DFT results

Fe3 Ni1 O6 [Cmmm], [001] axis strained uniaxially by -1.5% / HSE / volume: 10.3 Å3/atom
wurtzite zinc monosulfide / PET-OMat-S+D3(BJ) (machine-learned potential) / enthalpy of formation: -0.87 eV/atom [expt.: ZnS (phase not stated): formation enthalpy = -205.98 kJ/mol (298.15 K)]
NiAg2CuSn4 [C2/m] / HSE / enthalpy of formation: -0.04 eV/atom
Ta5Al [Cmmm], +2.25% uniaxial strain along [010] / r2SCAN-L / density of electronic states g(E) within roughly 0.2 eV on either side of the Fermi level: 0.998 states/eV per atom
1T-PdSe2 [P-3m1], +1% uniaxial strain along [1-100] / HSEsol / density of electronic states g(E) within roughly 0.2 eV on either side of the Fermi level: 0.286 states/eV per atom / mean Fermi velocity ⟨v_F⟩: 5.748 10⁵ m/s / ΔE vs. the undeformed cell: 0.669 meV per atom / stress along the uniaxial loading direction (positive for tension): 1.140 GPa
SbVO4 [I41/a] / SCAN / volume: 11.9 Å3/atom
Hf5Au3 [P4/mmm] / r²SCAN / bulk modulus: 145 GPa
Br6 Fe1 Na1 Rb2 [Immm], spin-parallel state / HSE / largest single-site spin moment (m_max): 4.015 μ_B
N-diniobium pentoxide, (100) in-plane biaxial strain of +3%, no out-of-plane cell relaxation / PET-OMAD-S (machine-learned potential) / ΔE vs. the undeformed cell: 26.76 meV per atom / half-trace of the in-plane stress tensor (compression negative): 9.429 GPa
Co5 Mo1 Ni1 Ti1 [Pmm2] / GGA-PBEsol / density of electronic states g(E) within roughly 0.2 eV on either side of the Fermi level: 0.933 states/eV per atom / spin polarisation in the vicinity of the Fermi level: -31.49 % / largest single-site spin moment (m_max): 1.088 μ_B
Mn2 Ni3 Pt2 Ru3 [P4/mmm] / r²SCAN (remark: doubtful) / C13: 173.8 GPa / C33: 299.8 GPa / C44: 127.9 GPa / largest single-site spin moment (m_max): 3.929 μ_B / ν_VRH: 0.293 / speed of sound (longitudinal, polycrystalline): 5.404 km s⁻¹
Ag2 S2 Si1 Te2 Zn1 [Fmm2] / PET-MAD-S 1.6 (machine-learned potential) / volume: 25.1 Å3/atom
Cu1 O8 S2 Sc1 [C2/m] / TASK / absorption edge at α = 10 μm⁻¹: 6.153 eV / optical reflectivity at a wavelength of 589 nm: 5.773 % / index of refraction at 589 nm: 1.633 / optical constant k at λ = 589 nm: 0.000 / index of refraction at 193 nm: 2.053 / optical constant k at λ = 193 nm: 0.521
Fe7Pb [I4/mmm] / GGA-PBEsol / mass per unit volume: 9.980 g/cm3 / mean nearest-neighbour distance: 2.479 angstrom / a-axis length: 4.031 angstrom / cell parameter along the c axis: 12.25 angstrom / mean distance d_avg of the 14 nearest atoms from the Pb site: 2.761 angstrom
CuAuLi8 [I41/a], +0.5% biaxial strain in the (001) plane / r2SCAN+SOC / volume: 15.9 Å3/atom
As1 Cu1 Te1 [Pbcn] / r²SCAN / enthalpy of formation: -0.06 eV/atom